crystal; symmetry; case; method; formation enthalpy [eV]
Sc₃Co₂In₄; P6̄; neutral antisite scandium on the indium sublattice (10-fold site), relative to the pure elements, supercell of 27 atoms; r²SCAN; 0.04